Calculated properties

| Compound | Space group | Functional | Remark | Energy of mixing from SnSiGe2 and SnSiC2 in the R3m structure [meV/atom] |
|---|---|---|---|---|
| Sn2Si2GeC3 | R3m | PET-OMAD-S (machine-learned potential) | doubtful: the cell and its end members may not have kept one structure | 53.72 |